Computed values

Q: What does B1WC give for Cd4Zn2SeS3Te2 (C2) (remark: doubtful: it includes the strain energy of another functional's geometry)?
A: The ΔH_mix relative to Cd2ZnS2Te (Imm2) and Cd2ZnSe2Te (Imm2) is 1.609 meV atom⁻¹.